Q: What does HSE06 give for B on Si's site next to P on Si's site in α-quartz SiO2 (P3221) (charge -1, spin 1/2, about C1 symmetry, nucleus: P with 4 O at 1.60 to 1.75 Å, part of the defect and with the most spin) (remark: this charge is never the stable one; the isotropic part lacks core polarization)?
A: The ³¹P principal hyperfine coupling constant (smallest in magnitude) is 2957 MHz, the median-magnitude eigenvalue of A(³¹P) is 2998 MHz and the largest-magnitude eigenvalue of A(³¹P) is 3371 MHz.

Q: What does r2SCAN-D4/SMD//B3LYP-D4 give for the aqueous cleavage of the Si-C bond of Si(OH)3-CH(SiH3)2 (a cluster model of SiC or SiCO) by water (3 further explicit waters, in pure water, associative path) (remark: this method missed its lab check)?
A: The activation free energy at 25 °C (largest rise from the reactants or any earlier minimum) is 138.5 kJ/mol and the log₁₀(k_TST/s⁻¹) per bond (pure H₂O, 25 °C) is -11.5.

Task: estimate the HSE06 result for m-phase Hf0.5Zr0.5O2 (P21/c), Ge dopant at 3.12% of cation sites, non-charge-compensated O vacancies at 3.12% of O sites (zero pressure, one Zr16Hf15GeO62 SQS) (remark: not checked against measurements).
Answer: short lattice constant of the pseudocubic cell 5.138 Å, median of the three pseudocubic lattice parameters 5.176 Å and max(apc, bpc, cpc) 5.325 Å

Task: estimate the PBE0-D3(BJ)//ωB97X-D3(BJ) result for the post-reaction complex for the gas-phase ligand metathesis ZnCl2 + Al(C2H5)3 → Zn(C2H5)Cl + Al(C2H5)2Cl (singlet state) (remark: not checked against measurements).
Answer: H(298 K) − ΣH(free reactants, 298 K) -162.4 kJ/mol